DFT results

tetragonal YPt₂Cu (P4/mmm, #123), neutral Y antisite on the Pt site, simulation box of 32 atoms / r2SCAN+SOC / electronic density of states near the Fermi level (within about 0.4 eV) 0.285 states/eV per atom
rhombohedral Ti₂VMo₂ (R3̄m, #166) / optPBE-vdW / electronic density of states near the Fermi level (within about 0.4 eV) 1.254 states/eV per atom
orthorhombic Mo₃VS₄Te₄ (Imm2, #44), neutral Te-site vacancy (next to 1 Mo and 2 V), simulation box of 24 atoms / LDA / electronic density of states near the Fermi level (within about 0.4 eV) 0.354 states/eV per atom
RuPt6Pd (P4/mmm), neutral Pt vacancy (next to 8 Pt and 4 Ru), 32-atom cell / r2SCAN+SOC / electronic density of states near the Fermi level (within about 0.4 eV) 1.194 states/eV per atom
B20 PtAl (P213), Co substituting for Al, 1 in 16 / r2SCAN / electronic density of states near the Fermi level (within about 0.4 eV) 0.273 states/eV per atom / spin polarization near the Fermi level 4.52 % / net spin magnetisation per cell 2.401 μ_B / highest spin magnetic moment among all atomic sites 2.235 μ_B
monoclinic CoPd₃Si₄ (Pm, #6), Bi on the Si site (site 4 of 4), 1/16 substitution / TM / electronic density of states near the Fermi level (within about 0.4 eV) 0.297 states/eV per atom
trigonal Ba₃YFe₂O₉ (P3̄m1, #164), neutral Ba-site vacancy (site 2 of 2), simulation box of 30 atoms / HSE06 / electronic density of states near the Fermi level (within about 0.4 eV) 0.091 states/eV per atom / spin polarization near the Fermi level -13.60 % / net spin magnetisation per cell 12 μ_B / highest spin magnetic moment among all atomic sites 2.941 μ_B
orthorhombic Au₆MgCu₇ (Amm2, #38) / PBEsol / electronic density of states near the Fermi level (within about 0.4 eV) 0.296 states/eV per atom / Γ-point frequency of the computational cell's topmost phonon branch 298.5 1/cm
orthorhombic TiWCo₄Ru₂Al₄ (Pmm2, #25) / PBEsol / electronic density of states near the Fermi level (within about 0.4 eV) 0.574 states/eV per atom / spin polarization near the Fermi level 16.95 % / highest spin magnetic moment among all atomic sites 0.925 μ_B / ΔH_mix relative to TiWRu₆Al₄ (Pmmm) and TiWCo₆Al₄ (Pmmm) 0.782 meV/atom
triclinic BaRhPdBi₂ (P1̄, #2) / r2SCAN / electronic density of states near the Fermi level (within about 0.4 eV) 0.571 states/eV per atom
tetragonal BaAl₄ (I4/mmm, #139), K on the Ba site, K doping level: 20% / PBEsol+D3(BJ) / electronic density of states near the Fermi level (within about 0.4 eV) 0.264 states/eV per atom
cubic Y₄Se₃S (Pm3̄m, #221), neutral S-site vacancy, simulation box of 32 atoms / PBEsol / electronic density of states near the Fermi level (within about 0.4 eV) 0.476 states/eV per atom
cubic Mg₂LaAg (F4̄3m, #216), K on the La site, 1/8 substitution / SOGGA / electronic density of states near the Fermi level (within about 0.4 eV) 0.613 states/eV per atom
orthorhombic Sc₃Hf₂ZrIr₆ (Cmmm, #65) / M11-L / electronic density of states near the Fermi level (within about 0.4 eV) 0.444 states/eV per atom
ZrPd2Sb (P63/mmc), neutral Zr vacancy, 32-atom cell / r2SCAN / electronic density of states near the Fermi level (within about 0.4 eV) 0.553 states/eV per atom
Zr3Ti2Sb3 (P63/mcm) / HISS / electronic density of states near the Fermi level (within about 0.4 eV) 0.605 states/eV per atom
rhombohedral Mg₄Pt₂PdAg (R3̄m, #166) / HSE06 / electronic density of states near the Fermi level (within about 0.4 eV) 0.285 states/eV per atom
BaLaTe2 (R3m) / PBEsol / electronic density of states near the Fermi level (within about 0.4 eV) 0.556 states/eV per atom
4H(b)-tantalum diselenide, Bi on the Ta site (site 1 of 2), 1/16 substitution / BEEF-vdW (remark: doubtful: the cells may differ in a second way, such as a distortion that only some of them made, so their differences needn't come from the stated change) / electronic density of states near the Fermi level (within about 0.4 eV) 0.522 states/eV per atom
monoclinic Zr₈Ir₅RhCo₂ (Cm, #8) / r2SCAN+rVV10 / electronic density of states near the Fermi level (within about 0.4 eV) 0.620 states/eV per atom / ΔH_mix relative to Zr₄Rh₃Co (Pm) and Zr₄Ir₃Co (Pm) -7.289 meV/atom
RuSn2 (I4/mcm), Au substituting for Ru, 1 in 8 / mBEEF / electronic density of states near the Fermi level (within about 0.4 eV) 0.523 states/eV per atom
tetragonal Sc₂FeAu (P4/mmm, #123), neutral Au antisite on the Fe site, simulation box of 32 atoms / r2SCAN+rVV10 / electronic density of states near the Fermi level (within about 0.4 eV) 0.535 states/eV per atom
tetragonal CaCoCuGe₂ (I4̄m2, #119), neutral Ge antisite on the Cu site, simulation box of 25 atoms / r2SCAN / electronic density of states near the Fermi level (within about 0.4 eV) 0.435 states/eV per atom / spin polarization near the Fermi level -24.76 % / highest spin magnetic moment among all atomic sites 1.373 μ_B
AgCr4MnSe8 (I-4m2) / PBEsol / electronic density of states near the Fermi level (within about 0.4 eV) 0.276 states/eV per atom / spin polarization near the Fermi level 89.46 % / highest spin magnetic moment among all atomic sites 3.991 μ_B